Crystal; Space group; Case; Method; Remark; Result
monoclinic HfO2(001) sandwiched between Ti3AlC(001) electrodes; -; "C atom (bonded to 5 Ti at 2.02 to 2.12 Å and 1 La at 2.60 Å; bonded to the added La; 2.1 Å into the electrode from the electrode's outer plane) at La on Ti's site (0.5 Å outside the electrode's outer plane) in a stack"; r²SCAN ΔSCF; "atoms' shifts narrowly missed their lab check; one small model of the interface; atoms move off their sites; the stack's own moments are left out"; C 1s BE shift vs. the same atom without the defect -0.16 eV
α-cristobalite SiO2(101) with 4.9 single silanols per nm²; -; "C atom (in C5H7CuO2; bonded to 3 H and C; one of 2 alike) of the adsorbed product of the step O-H* + Cu(acac)2 → O-Cu(acac)* + Hacac, coverage 0.61 per nm²"; HSE06 ΔSCF on r²SCAN+rVV10 geometries; "not checked against measurements; the product may have lower forms"; C 1s chemical shift referenced to the carbon atom bonded to 4 H in the free CH4 molecule 0.09 eV
4H-SiC; P63mc; Al on Si's site next to a vacancy of C, 4H polytype, charge -1, on the C site with 4 Si at 1.88 to 1.90 Å and the Si site with 4 C at 1.88 to 1.89 Å, atom: C with 3 Si at 1.84 to 1.86 Å and 1 Al at 1.97 Å, 2.0 Å from the defect; HSE06 ΔSCF on r²SCAN geometries; "such values missed their lab check; the ground state's spin is unsure"; "C 1s XPS chemical shift vs. the equivalent site in the defect-free crystal -0.99 eV; C 1s core-level binding energy shift relative to the average over C sites in the perfect crystal -1.02 eV"
clean β-Si3N4(0001) surface; -; "C atom (bonded to 2 H, N and C; C-N 1.49 Å, C-C 1.52 Å) of intact adsorbed SiH2(NEt2)2, coverage 0.67 per nm²"; PBEsol ΔSCF on r²SCAN+rVV10 geometries; "not checked against measurements; the surface is metastable, as it has a lower form; partly dissociated, with a bond stretched by over 18%; at best metastable, as a reacted form is lower"; ΔEB(C 1s) relative to gas-phase bis(diethylamino)silane (C bonded to 2 H, N and C) -0.36 eV